At the LAK on r2SCAN geometries level, an O atom (bonded to 2 In and 1 Zn; 2.61 Å from the defect) at an O vacancy holding one H (charge -1; as H on metal; the missing O was bonded to 1 In, 1 Ga and 2 Zn; nearest metals Ga at 2.0 Å, In at 2.1 Å, Zn at 2.3 Å, Zn at 2.4 Å and In at 3.6 Å) in InGaZnO$_{4}$ with an amorphous structure (remark: such values missed their lab check; a learned potential made the glass; it may ionize in a larger cell; metals trap two of the electrons, and in HSE06 such forms are almost never as stable as charge +1) shows a ¹⁷O quadrupole coupling constant (C_Q) of 4.44 MHz.